Q: What does PBEsol+DMFT give for a neutral Ba-site vacancy (site 1 of 2) in Ba3FeSn2O9 (P-3m1) (simulation box of 30 atoms)?
A: The highest long-lived on-site d-electron moment in the paramagnetic (PM) phase is 3.087 μB and the largest instantaneous d-shell moment m_inst is 3.331 μB.

Task: estimate the PBEsol result for ZnCd7S8 (Cm).
Answer: mean bond length at the Zn site for 4-fold coordination 2.373 angstrom and mean bond length at the Cd site for 4-fold coordination 2.520 angstrom

Task: estimate the r²SCAN result for Mo replacing W in HfW4O12 (I4/mmm) (1 out of 16).
Answer: electronic DOS in a window of about ±0.4 eV centered on the Fermi energy 0.290 states/eV per atom

Q: What does HSE06 give for the Cs2TlSb (010) surface (P21/m) (4.7 Å slab)?
A: The surface formation energy is 0.15 J m-2.

Task: estimate the PBEsol result for BaSr2Nb2O8 (R3m).
Answer: reciprocal of the direction-averaged inverse hole effective mass 2.512 m₀

Q: What does HSE06 give for TaMnCo2 (Fm-3m)?
A: The electronic DOS in a window of about ±0.4 eV centered on the Fermi energy is 0.361 states/eV per atom, the spin polarisation in the vicinity of the Fermi level is 66.64 % and the largest local spin magnetic moment μ_spin is 3.903 μB.

Q: What does PBEsol give for the full-Heusler ScPd2Sn (110) surface (6.9 Å slab)?
A: The electronic DOS in a window of about ±0.2 eV centered on the Fermi energy is 0.473 states/eV per atom.

Q: What does r²SCAN give for Ga replacing Si in Cu2SiSe3 (Cmc21) (1 out of 6)?
A: The unit cell dimension a is 11.58 angstrom, the length of lattice vector b is 6.716 angstrom, the c-axis length is 6.424 angstrom, the mean dopant-site bond length (CN = 4) is 2.417 angstrom and the change in average atomic volume is 0.579 %.